Simulation summary

Compound; Space group; System; Theory; Remark; Result
InGaNAs; R3m; -2% biaxial strain in the (0001) plane; DFT (r2SCAN); doubtful; energy relative to the unstrained cell 8.677 meV/atom
Cu3MoN4; Pmn21, orthorhombic; -; PET-OMat-S (machine-learned potential); -; volume 11.6 Å³/atom